First-principles data

substitutional Al on the Si sublattice at the (211) twin boundary in C11b MoSi₂, substitutional at a Si site 2.5 Å from the GB plane, one solute per 0.85 nm²; r²SCAN (remark: not checked against measurements); segregation energy from a substitutional site in bulk MoSi2 (negative if bound): -0.15 eV